Calculated properties

the aqueous reaction HF + C2H8O2Si2 (SMILES O[Si]1(O)C[SiH2]C1) → SiF(OH)2(CH2SiH2CH3), undissociated molecules at 1 mol/L in pure water, no explicit solvent; ωB97M-V/C-PCM//B3LYP-D4 (remark: checked against only a few measurements); Gibbs energy of reaction at 25 °C -191.4 kJ/mol
alpha-quartz silicon dioxide in No. 154, C–Sn complex (C_Si–Sn_Si), most stable configuration of each charge state; hybrid DFT (HSE06) (remark: the supercell may bias an open shell's anisotropy; not checked against measurements); slope of the formation energy with tensile biaxial strain in the (001) plane (charge +1, Fermi level at the valence band top) 27 meV/%; slope of the formation energy with tensile strain under uniaxial stress along [100] (charge +1, Fermi level at the valence band top, minimum over orientations) -26 meV/%; slope of the formation energy with tensile strain under uniaxial stress along [100] (charge +1, Fermi level at the valence band top, maximum over orientations) 86 meV/%
Ag diffusion along the coincidence-site-lattice interface between Cu(111) and O-terminated α-quartz SiO₂(0001), commensurate 4:1 interface supercell, rotated 0°, SiO₂ strained 2.8%/2.8%; RPBE (remark: the same calculation in r2SCAN missed its lab check; an idealized interface); activation energy including any defect formation (along [-101]) 1.04 eV; activation energy including any defect formation (along [1-21]) 1.04 eV; activation energy in the easiest direction minus the bulk's -0.52 eV; activation energy in the easiest direction minus the bulk's, plus the segregation energy -0.75 eV
a-InGaZnO₄ at a low density of 5.24 g/cm³, H atom (neighbours Zn at 1.72 Å (which has 3 O), In at 1.91 Å (3 O); nearest O at 2.70 and 2.79 Å) at an O vacancy holding one H (charge 0; as H on metal; the missing O was bonded to 1 In, 1 Ga and 1 Zn; nearest metals In at 1.5 Å, Ga at 1.8 Å, Zn at 2.2 Å, Zn at 3.4 Å and Zn at 3.5 Å); LAK on r2SCAN geometries (remark: a learned potential made the glass; this form is never the stable one in HSE06); net s spin on the atom (in its PAW sphere) 0.085 electrons